PBE+D3(BJ) run on tetragonal CuScO2 (space group P4/mmm) finished: DOS within ~0.2 eV of E_F = 0.295 states/eV per atom, average Fermi velocity = 5.191 10⁵ m/s
DFT (PBE) run on tetragonal CrFePtNi (space group P4mm) finished: DOS within ~0.2 eV of E_F = 0.960 states/eV per atom, average Fermi velocity = 2.736 10⁵ m/s, spin polarization around the Fermi energy = -12.98 %, largest on-site spin moment = 2.847 μ_B